{"compound": "monoclinic ordered Mg₀.₅Zn₀.₅S₀.₇₅Se₀.₂₅", "space_group": "Cm", "system": "gallium on the zinc site (site 2 of 2), +1.6% biaxial strain in the (101̄0) plane (indexed on the ordered cell), 12.5% Ga doping", "method": "AM05", "remark": "doubtful: the moment doesn't fit the electron count, so bands are partly filled on this k-mesh", "net μ_spin per cell [μ_B]": 0.556, "largest on-site spin moment [μ_B]": 0.183}
{"compound": "trigonal ordered Mg₀.₅Zn₀.₅O", "space_group": "P3m1", "system": "gallium on the zinc site (site 3 of 3), doped with 16.7% gallium", "method": "DFT-LDA", "remark": "doubtful", "net μ_spin per cell [μ_B]": 0.205, "largest on-site spin moment [μ_B]": 0.052}
{"compound": "rhombohedral Al₃ScO₆", "space_group": "R3", "system": "zirconium on the scandium site, substituted fraction x = 1/4", "method": "PBEsol+U", "net μ_spin per cell [μ_B]": 1, "largest on-site spin moment [μ_B]": 0.482}
{"compound": "rhombohedral ordered Ba₀.₅Sr₀.₅TiO₃", "space_group": "R3m", "system": "neutral titanium vacancy (site 2 of 2), supercell of 30 atoms", "method": "r2SCAN meta-GGA", "net μ_spin per cell [μ_B]": 4, "largest on-site spin moment [μ_B]": 0.863}
{"compound": "β-Si3N4", "space_group": "P63/m", "system": "neutral H interstitial, 28-atom cell", "method": "r2SCAN meta-GGA", "remark": "doubtful", "net μ_spin per cell [μ_B]": 0.109, "largest on-site spin moment [μ_B]": 0.009}
{"compound": "rock-salt cesium chloride", "system": "tellurium on the chlorine site, substituted fraction x = 1/16", "method": "PW91", "net μ_spin per cell [μ_B]": 1, "largest on-site spin moment [μ_B]": 0.422}
{"compound": "Mg2Cd3Te5", "space_group": "P1", "system": "Cl substituting for Te (site 5 of 5), 1 in 15", "method": "LAK", "remark": "doubtful: the moment doesn't fit the electron count, so bands are partly filled on this k-mesh", "net μ_spin per cell [μ_B]": 0.587, "largest on-site spin moment [μ_B]": 0.038}
{"compound": "H12CrN4Cl2I", "space_group": "C2/m", "system": "Br substituting for Cl, 1 in 4", "method": "DFT (PBE)", "net μ_spin per cell [μ_B]": 6, "largest on-site spin moment [μ_B]": 2.798}
{"compound": "carbon (C)", "system": "substitutional nitrogen in a sheet, substituted fraction x = 1/32", "method": "PBE+D3(BJ)", "remark": "doubtful: the moment doesn't fit the electron count, so bands are partly filled on this k-mesh", "net μ_spin per cell [μ_B]": 0.554, "largest on-site spin moment [μ_B]": 0.070}
{"compound": "BaInBO3F2", "space_group": "P-62c", "system": "neutral B vacancy, 48-atom cell", "method": "DFT (PBEsol)", "net μ_spin per cell [μ_B]": 2.921, "largest on-site spin moment [μ_B]": 0.653}
{"compound": "ZrS2", "system": "neutral S vacancy in a sheet, 36-atom cell", "method": "PW91", "remark": "doubtful", "net μ_spin per cell [μ_B]": 0.032}
{"compound": "Si", "space_group": "C2/m", "system": "neutral Si vacancy (site 3 of 4), 48-atom cell", "method": "HSE06 hybrid DFT", "remark": "doubtful", "net μ_spin per cell [μ_B]": 0.002}